When the band of the symmetric Ge-H stretch of GeH2 bonded to two Ge (one mode per cell) at the reacting site after the step Ge2H6(g) → Ge2H5* + H* (at neighbouring atoms of two dimers in one row (bare Si and bare Ge)) on clean Si(001)-2×1 (2.4 nm² cell) is calculated with rev-vdW-DF2 (remark: the product may have lower forms), the harmonic vibrational frequency is 2033 cm^-1.
We ran RPBE on r²SCAN+rVV10 geometries on one Re atom on free-standing monolayer 1H-MoSe2 with two neighbouring empty Se columns (remark: not checked against measurements; the saddle is unconfirmed; leaving the opening costs more) and found that its barrier to cross the sheet from its landing position is 0.72 eV.
When Ga-doped MgZnO$_{2}$ (Pmc2₁), 12.5% Ga_Zn, 2.6×10²¹ cm⁻³ (neutral dopants arranged periodically in an ordered alloy, fixed undoped r2SCAN cell, without spin-orbit interaction) is calculated with r²SCAN (remark: the same calculation in HSE06 missed its lab check), the calculated carrier-induced bandgap shift at matched electron density (undoped host, uniform neutralising background) is -0.062 eV, the optical gap widening in a charged cell of the undoped host with as many extra electrons and a uniform positive background is 1.539 eV, the electron effective mass from the plasma frequency (undoped host in jellium, same n) is 0.599 m0 and the unscreened ω$_{p}$ of the jellium-compensated pristine host at equal electron concentration is 2.47 eV.
When the wet-etch step in which aqueous F⁻ breaks the Si-O bond of the SiO$_{2}$ cluster model SiF$_{3}$-OSiH$_{3}$ (1 extra explicit water, etchant concentration 1 mol dm⁻³, secondary associative pathway (the lowest path found is another)) is calculated with ωB97M-V/SMD//B3LYP-D4 (remark: this method missed its lab check; rough, as a constrained structure stands in for a saddle; with so few waters the barrier may be far off), the largest free energy barrier at 25 °C measured from the reactants or any preceding minimum is 78.1 kJ mol⁻¹.
We ran HSE06 on the Ta interstitial (Ta$_{\mathrm{i}}$) in α-Al$_{2}$O$_{3}$ (charge +1, spin 1, about S6 symmetry, nucleus: Al with 6 O at 1.83 to 1.98 Å, 3.69 Å from the atom with the most spin, mean of 6 alike) and found that its local spin population from Voronoi analysis is 0.003 electrons, its s-projected spin magnetization within the atom's PAW sphere is 0.001 electrons and its spin-up minus spin-down p occupation in the atom's PAW sphere is 0.001 electrons.
We ran harmonic transition-state theory on r²SCAN+rVV10//rev-vdW-DF2 on dissociation of adsorbed SiCl$_{4}$ into SiCl$_{3}$* and Cl* on Si-terminated Mo$_{3}$Si(110) bearing 3.7 N(CH$_{3}$)$_{2}$ per nm² (1.35 nm² surface supercell) (remark: the same calculation in rev-vdW-DF2 missed its lab check on clean surfaces' barriers; the search may have missed a lower arrangement of the layer; DFT didn't follow the whole path; may be too fast, as any rise to the separated fragments isn't counted) and found that its log10 of the forward rate constant in s⁻¹ at 200 °C is -0.7, its log10 of the forward rate constant in s⁻¹ at 300 °C is 1.4, its log10 of the forward rate constant in s⁻¹ at 400 °C is 3.0 and its log₁₀ of the reaction probability per gas-surface collision at 300 °C, without blocking by the layer is -11.8.
When a complex of Ga substituting for In and N substituting for O (GaIn–NO) in bixbyite In$_{2}$O$_{3}$ (charge +2, spin 1/2, on the In site with 6 O at a mean 2.19 Å, about C1 symmetry, nucleus: In with 6 O at 2.13 to 2.34 Å, 3.32 Å from the atom with the most spin) is calculated with PBEsol on HSE06 geometries (remark: the isotropic part lacks core polarization), the ¹¹⁵In isotropic hyperfine constant is 120 MHz and the ¹¹⁵In anisotropic HF coupling A$_{aniso}$ (A∥ = A$_{iso}$ + 2A_aniso) is 9.23 MHz.
We ran TASK on In on Hf's site near the interface of amorphous HfO2 on amorphous InGaZn4O7 (6.0 Å into the amorphous HfO2 from interface 2, at a site bonded to 6 O) (remark: one site in one model; shallow levels aren't counted) and found that its stable charge state at the VBM of amorphous InGaZn$_{4}$O$_{7}$ is 1 e and its defect charge state with the Fermi level at the conduction band edge of amorphous InGaZn$_{4}$O$_{7}$ is -1 e.
We ran r²SCAN+rVV10 on the Si interstitial (Si$_{\mathrm{i}}$) in cubic ordered Mg$_{0.75}$Cd$_{0.25}$Te (#215) (ordered alloy) and found that its QTAIM charge of the Si atom with the defect in the +2 charge state is 0.35 e, its QTAIM charge of the Si atom with the defect in the +1 charge state is 0.13 e, its QTAIM charge of the Si atom with the defect in the 0 charge state is -0.01 e, its QTAIM charge of the Si atom with the defect in the -1 charge state is -0.53 e and its QTAIM charge of the Si atom with the defect in the -2 charge state is -0.94 e.
We ran RPBE on rescaled r²SCAN geometries on a freestanding 1.76 nm (101) film of tetragonal tantalum silicide (Ta$_{2}$Si) (#140) (27-atomic-layer slab, both surfaces Ta-terminated, unrelaxed spacing of 0.34 Å to the subsurface Si layer, T = 300 K, transport along [1$\bar{1}$$\bar{1}$]) (remark: not checked against measurements) and found that its conductance per unit width in the ballistic limit (Fermi energy shifted by -0.2 eV) is 5.75 G₀/nm, its conductance per unit width in the ballistic limit (Fermi energy shifted by -0.1 eV) is 5.31 G₀/nm, its conductance per unit width in the ballistic limit (Fermi energy shifted by +0.1 eV) is 5.55 G₀/nm and its conductance per unit width in the ballistic limit (Fermi energy shifted by +0.2 eV) is 6.61 G₀/nm.
When N-doped amorphous In-Ga-O (one N_O, In:Ga = 1:5) (O site, originally CN = 3 with r(O–Ga) = 1.86, 1.89 Å and r(O–In) = 2.08 Å, E$_{C}$ − E$_{F}$ = 0, w.r.t. ½N$_{2}$ and ½O$_{2}$) is calculated with HSE06 (relaxed in HSE06) (remark: a learned potential made the glass; not checked against measurements, and a related check on crystals missed; one site in one model; includes a lasting rearrangement of the glass), the formation energy in charge state +1 is 6.76 eV.
We ran r²SCAN on interstitial O at the (011) twin boundary in MnP-type NiSi (1.51 solute atoms per nm²) (remark: not checked against measurements) and found that its segregation energy from the same sort of site in bulk NiSi (negative if bound) at the most stable site is -0.48 eV.
We ran ωB97X-D3(BJ) on the gas-phase protolysis Al(CH3)2(OH) + H2O → Al(CH3)(OH)2 + CH4 and found that its R_Al–C (reacting bond in reactant 1) is 1.94 Å, its Mayer bond order in reactant 1 of the Al–C bond involved in the reaction is 1.08, its Hirshfeld charge of Al in the first reactant is 0.62 e, its length of the reacting H–O bond in the second reactant is 0.96 Å and its H–O Mayer bond order in the second reactant (reacting bond) is 1.00.
We ran dielectric-dependent range-separated hybrid r²SCAN on OH on S's site in free-standing monolayer SnS (puckered) (remark: the defect holds the carrier little better than the perfect sheet does; an unsure charge correction; such values missed their lab check) and found that its transition level ε(-2/-1) measured from the VBM is 3.12 eV, its transition level ε(-2/-1) measured down from the CBM is -0.03 eV and its ε(-1/-2) − E$_{vac}$ is -2.55 eV.
When Mg migration by the vacancy mechanism in ZrC (Fm-3m) (on Zr's site, paired with a vacancy of Zr) is calculated with r²SCAN (remark: not checked against measurements; a lower path may be missing; activation energies built on it missed their lab check), the barrier to long-range 3D migration is 5.53 eV and the maximum saddle-point energy of the dopant-moving jumps, with the lowest dopant–vacancy pair as zero is 3.42 eV.
We ran PBEsol on HSE06 geometries on a complex of P substituting for C and P substituting for Si (PC–PSi) in 4H-SiC (4H polytype, charge +1, spin 1/2, on the hexagonal site of C and the quasi-cubic site of Si, about Cs symmetry, nucleus: Si with 4 C at 1.88 to 1.90 Å, 2.78 Å from the atom with the most spin) (remark: this charge is never the stable one; rough, as it's sensitive to the k-mesh; the isotropic part lacks core polarization) and found that its Fermi-contact hyperfine coupling a for silicon-29 is -0.86 MHz and its A$_{dip}$(²⁹Si) (A∥ = A$_{iso}$ + 2A_dip) is -1.46 MHz.
When P21/c ZrO$_{2}$ with 6.25% of the cations replaced by Mg and 12.5% by Ta (0 GPa, Zr$_{26}$Ta$_{4}$Mg$_{2}$O$_{64}$ quasirandom supercell, single configuration) is calculated with r²SCAN+rVV10, the mean Bader charge on Ta atoms is 3.02 e, the mean Bader charge on Zr atoms is 2.68 e, the mean Bader charge on Mg atoms is 1.78 e and the mean Bader charge on O atoms is -1.33 e.
When the etch step (*N)2(*NH)SiF + HF(g) + H2O(g) → (*N)2SiF2···*NH2 + H2O(g) (HF adding across the Si-N back bond (to *NH), with H2O as the proton's relay) on β-Si$_{3}$N$_{4}$(0001) surface with 6.0 NH$_{2}$ and 6.0 NH groups per nm² (surface unit cell of 1.50 nm²) is calculated with transition-state theory on rev-vdW-DF2//r²SCAN+rVV10 (remark: r2SCAN+rVV10 missed its lab check on barriers; a lower path may exist), the log10 of the first-order rate constant in s⁻¹ for reaction of the adsorbed reactant at 25 °C is -9.9, the log10 of the first-order rate constant in s⁻¹ for reaction of the adsorbed reactant at 250 °C is -0.4 and the log10 of the first-order rate constant in s⁻¹ for reaction of the adsorbed reactant at 600 °C is 4.7.
When GaSb (F-43m) (in shear on (001) along [100], other stresses relaxed) is calculated with r²SCAN, the effective elastic constant of the slowest sound wave at shear strain γ = 24.5% is 0.1 GPa.
We ran r²SCAN ΔSCF on r²SCAN+rVV10 geometries on a Mo atom (in Cl2Mo; bonded to 2 Cl, and to 3 Ta of the surface) of reacted MoCl5 (split into Cl2Mo (on Ta) and 3 × Cl (on Ta)) on bare θ-TaN(0001), ending in Ta (θ = 1.12 nm⁻²) (remark: not checked against measurements; the surface is metastable, as it has a lower form; other products may be lower; less sure for a transition metal in a compound) and found that its vacuum-referenced Mo 3d5/2 binding-energy shift from Mo bonded to 6 C in gas-phase molybdenum hexacarbonyl (using the adsorbate-free surface's work function) is -2.44 eV, its initial-state part of the Mo 3d5/2 shift (relative to Mo bonded to 6 C in gaseous hexacarbonylmolybdenum, after adding the adsorbate-free surface's work function) is 0.52 eV and its final-state (screening) part of the Mo 3d5/2 shift (relative to Mo bonded to 6 C in gaseous hexacarbonylmolybdenum, after adding the adsorbate-free surface's work function) is -2.96 eV.
When a free-standing (011) slab of polar orthorhombic (Pca21) Hf$_{0.5}$Zr$_{0.5}$O$_{2}$ with 4 cation layers (polar axis c, Hf and Zr in alternate planes, 1×2 cell, with 1 × (O²⁻ added on the positive face and O²⁻ taken off on the negative face) per 75 Å² cell, faces named by its polarization as cut) is calculated with r²SCAN on r²SCAN+rVV10 geometries (remark: not checked against measurements; the film left that phase as it relaxed, and what it became depends on the search; the bare film is only metastable), the energy of the modified slab minus that of the bare slab, per pair of charges added to the faces is -2.708 eV.
We ran optB86b-vdW on r²SCAN geometries on Cr substituting for Ti (CrTi) in orthorhombic titanium silicide (TiSi$_{2}$) (#63) (rich limits from the elemental reference phases or the onset of spontaneous vacancy formation, neglecting secondary compound phases) (remark: not checked against measurements) and found that its dissolution energy of Cr from bulk Cr (Ti-rich) is 2.04 eV and its dissolution energy of Cr from bulk Cr (Si-rich) is 0.35 eV.
We ran r²SCAN molecular dynamics on one impact of a neutral 50 eV Ar atom on siloxane-terminated bare α-quartz SiO$_{2}$(0001) (θ = 0° from the surface normal, impact parameter b = 1.66 Å (O, top layer) and 1.59 Å (O, depth 0.2 Å), T$_{slab}$ = 0 K, depth = 0 at the topmost host atom, negative above) (remark: the total energy wasn't well conserved; one trajectory, not a mean) and found that its kinetic energy of the target slab 0.8 fs into the simulation is 0.00 eV, its kinetic energy of the target slab 5 fs into the simulation is 0.00 eV, its kinetic energy of the target slab 9.2 fs into the simulation is 0.01 eV, its kinetic energy of the target slab 13.5 fs into the simulation is 0.33 eV, its kinetic energy of the target slab 18.2 fs into the simulation is 2.78 eV and its kinetic energy of the target slab 23.3 fs into the simulation is 7.01 eV.
We ran PBEsol on antipolar orthorhombic (Pbca) Hf0.5Zr0.5O2 with Se on 3.12% of the anion sites (0 GPa, Hf$_{16}$Zr$_{16}$O$_{62}$Se$_{2}$ quasirandom supercell, single configuration) (remark: not checked against measurements) and found that its shortest edge length of the pseudo-cubic unit cell is 5.056 Å, its intermediate pseudo-cubic cell parameter is 5.086 Å and its length of the longest pseudocubic cell edge is 5.274 Å.